[PBE] YAl3N4 in Cm: calculated density = 3.770 g/cm³, nearest-neighbor distance averaged over all atoms = 1.943 angstrom, unit-cell parameter a = 11.92 angstrom, length of lattice vector b = 3.292 angstrom, unit-cell edge length c = 5.763 angstrom, β (conventional cell) = 118.4 deg
[PBEsol] ordered Cd0.75Mg0.25Se0.75Te0.25 in P3m1, +0.5% uniaxial strain along [11-20]: effective mass of electrons = 0.08 m_0
[PBE0] selenium disulfide in C2, -2% biaxial strain in the (010) plane: calculated E_gap = 2.7 eV
[PBEsol] ordered Mg0.5Cd0.25Hg0.25Te in Cm, -1.5% biaxial strain in the (001) plane: longest center-to-vertex distance in the Te coordination polyhedron = 2.822 angstrom, (001) out-of-plane strain = 1.828 %